Calculated properties

Calculations on the reaction Ru(PhEt)(Et-chd) → Ru(PhEt)* + Et-chd (with further changes of bonds; Ru(PhEt)(Et-chd) = (1-ethyl-1,4-cyclohexadiene)(ethylbenzene)ruthenium) on TiN(111), with a full layer of O in the places of the next N, and H on one O in three (0.93 nm² cell) with r2SCAN+rVV10 (remark: not checked against measurements; other bonds change too) yield a reaction energy (from the separated reactants to the separated products) of 0.32 eV. Calculations on the reaction [C2H6N]* + MoO2Cl2 → Cl* + [C2H6N]MoO2Cl at a full inhibitor layer of (dimethylamino)trimethylsilane (bound by SiMe3(NMe2) + F* → C2H6N* + SiC3H9F; 2.5 per nm²) on amorphous HfO2 with 6.7 F per nm² (1.19 nm² cell) with ωB97M-V//r2SCAN+rVV10 (remark: not checked against measurements; one patch of a glass that a learned potential made; the slab has a lower form) yield a reaction energy (from the separated reactants to the adsorbed products) of -0.32 eV and a reaction energy (from the separated reactants to the separated products) of -0.54 eV. With rev-vdW-DF2//r2SCAN+rVV10, we obtain for the reaction Ru(tmm)(CO)3 → Ru(tmm)(CO)2* + CO* (Ru(tmm)(CO)3 = tricarbonyl(trimethylenemethane)ruthenium) at a full inhibitor layer of phenylphosphonic acid (bound by PhPO3H2 → PC6H6O3* + ½ H2; 1.9 per nm²), less one molecule per cell, on clean Ru(0001) (1.57 nm² surface unit cell) (remark: not checked against measurements) a reaction energy (from the separated reactants to the adsorbed products) of -3.41 eV. Calculations on the reaction Ru(tmm)(CO)3 → Ru(tmm)(CO)2* + CO* (Ru(tmm)(CO)3 = tricarbonyl(trimethylenemethane)ruthenium) at a full inhibitor layer of aniline (bound by aniline → C6H6N* + ½ H2; 3.9 per nm²), less one molecule per cell, on clean Cu(100) (1.01 nm² surface unit cell) with r2SCAN+rVV10 (remark: not checked against measurements; the inhibitors move aside, over an unknown barrier) yield a reaction energy (from the separated reactants to the adsorbed products) of -0.17 eV. With r2SCAN+rVV10, we obtain for the reaction [C4H12NSi]* + Mo(MeCp)(CO)2(NO) → [C4H12NSi]Mo(MeCp)(CO)(NO)* + CO (Mo(MeCp)(CO)2(NO) = dicarbonyl(methylcyclopentadienyl)(nitrosyl)molybdenum) at a full inhibitor layer of bis(dimethylamino)dimethylsilane (bound by SiMe2(NMe2)2 + H* → SiC4H12N* + C2H7N; 2.1 per nm²) on a-SiO2 (4.1 OH/nm²) (1.45 nm² surface unit cell) (remark: not checked against measurements; one patch of a glass that a learned potential made; the slab has a lower form) a reaction energy (from the separated reactants to the adsorbed products) of 0.64 eV and a reaction energy (from the separated reactants to the separated products) of 0.81 eV. Calculations on the reaction MoCl5 → MoCl4* + Cl* at a full inhibitor layer of (dimethylamino)dimethyl(3,3,3-trifluoropropyl)silane (bound by SiMe2(C2H4CF3)(NMe2) → SiC6H13NF3* + CH3*; 1.3 per nm²), less one molecule per cell, on clean W(110) (1.48 nm² surface unit cell) with r2SCAN+rVV10 (remark: not checked against measurements; other bonds change too) yield a reaction energy (from the separated reactants to the adsorbed products) of -8.33 eV. Calculations on the reaction Ru(cymene)(chd·H)* + H2 → RuH(cymene)* + chd·H2 on β-Si3N4(0001) with 6.0 OH and 6.0 NH per nm², carrying the product of O-H* + Ru(cymene)(chd) → O-Ru(cymene)(chd·H)* (1.50 nm² surface unit cell) with HSE06-D3(BJ)//r2SCAN+rVV10 (remark: not checked against measurements; the slab has a lower form) yield a reaction energy (from the separated reactants to the adsorbed products) of -0.54 eV, a reaction energy (from the separated reactants to the separated products) of -0.06 eV, a reaction energy (from the separated reactants to the separated products, with the surface annealed) of -0.16 eV and a desorption energy of the gaseous product of 0.48 eV.